[GGA-PBEsol] GaVC2 (P3m1): a-axis lattice constant = 3.394 angstrom, c lattice constant = 9.452 angstrom, calculated density = 5.096 g/cm³, average distance from each atom to its closest neighbor = 1.948 angstrom, separation of the closest pair of atoms = 1.877 angstrom